First-principles data

compound; system; method; remark; result
pristine Cu(110) after an uptake of 5.6 N atoms nm⁻²; recoil ejection of N from the surface, T = 0 K, cell area A = 0.72 nm², outward recoil ⊥ surface, outermost N bound to 4 substrate Cu atoms; r²SCAN molecular dynamics; this method missed its lab check on differences between elements' cohesive energies; "recoil energy at the ejection threshold 5.60 eV; threshold recoil energy / frozen-atom removal energy 1.07"
β-phase Si3N4(10-10) functionalized with 4.5 NH2 nm⁻² and 4.5 NH nm⁻²; recoil ejection of N from the surface, N atom 2.70 Å below the topmost atom, with 3 N-Si bonds to the surface, recoil along the outward surface normal, 1.32 nm² cell, 0 K; r²SCAN molecular dynamics; "not checked against measurements; it passes close to another atom"; "recoil energy at the ejection threshold 17.2 eV; threshold recoil energy / frozen-atom removal energy 1.54"
HCl-dosed clean amorphous HfO2, 5.0 HCl/nm²; recoil ejection of HfCl3 from the surface, HfCl3 with its shared ligands kicked outward normal to the surface, its Hf bonded to 3 surface O atoms and its Cl atoms making 2 bonds to surface Hf, Hf 2.27 Å under the uppermost atom, 1.19 nm², 0 K; r²SCAN molecular dynamics; "not checked against measurements; may be off, as the trajectory didn't conserve energy well; a weaker kick sends it skimming sideways, and might free it in the end; a learned potential made the glass; the threshold for a recoil of one of its atoms alone could be quite different"; minimum recoil energy for the Hf to leave as HfCl3(OH) 11.5 eV